First-principles data

compound	space group	system	functional	remark	surface energy σ [J/m2]
IrPtNi3Al5	P4mm, #99	(110) facet, 6.2-Å-thick slab	PBEsol	-	1.8
ordered BaS0.25Se0.75	R-3m, #166	(11-20) facet, 11.5-Å-thick slab	LDA	doubtful: it includes the strain energy of another functional's geometry	0.8
SrCoNiP2	I-4m2, #119	(100) facet, 7.6-Å-thick slab	MACE-MPA-0 (machine-learned potential)	-	1.1
Ca5Pd4Ag	P4/mmm, #123	(101) facet, 13.7-Å-thick slab	r2SCAN+SOC	doubtful: it includes the strain energy of another functional's geometry	1.2
Rb2AgBiCl6	I4/m, #87	(100) facet, 7.3-Å-thick slab	HSE06	-	0.2
BaLaNO	R3m, #160	(11-20) facet, 7.5-Å-thick slab	r2SCAN+rVV10	-	1.0
BaMg2S3	Immm, #71	(010) facet, 10.3-Å-thick slab	PBEsol	-	0.5
ordered Rb0.5Na0.5HgBr3	R-3, #148	(11-20) facet, 10.7-Å-thick slab	HSE06	doubtful: it includes the strain energy of another functional's geometry	0.0
Ca6O5F	C2/m, #12	(010) facet, 10.1-Å-thick slab	AM05	doubtful: it includes the strain energy of another functional's geometry	1.4
LaPdSn2	Cmcm	(100) surface, 9.0 Å film	HSE06	doubtful: it includes the strain energy of another functional's geometry	1.0
NbRh2Al	P4/mmm	(110) surface, 4.1 Å film	TM	doubtful: it includes the strain energy of another functional's geometry	2.8
hexagonal CrSi2	-	(0001) facet, 12.6-Å-thick slab	LDA	doubtful: it includes the strain energy of another functional's geometry	2.2
Sc2Zr2N3	C2/m, #12	(001) facet, 5.4-Å-thick slab	HSE06	doubtful: it includes the strain energy of another functional's geometry	2.1
Ba4MgIn	P4/mmm	(110) surface, 9.0 Å film	PBEsol	-	0.4
ordered TaW0.5Mo0.5	P4/mmm, #123	(110) facet, 9.1-Å-thick slab	LDA	doubtful: it includes the strain energy of another functional's geometry	3.2
TiSe2	Fd-3m	(001) surface, 7.5 Å film	r2SCAN+SOC	doubtful: it includes the strain energy of another functional's geometry	0.4